DFT results

We ran PBEsol on ScNb3 in P2/m (-3% uniaxial strain along [100], other dimensions held) (remark: doubtful) and found that its energy relative to the unstrained cell is 8.815 meV/atom.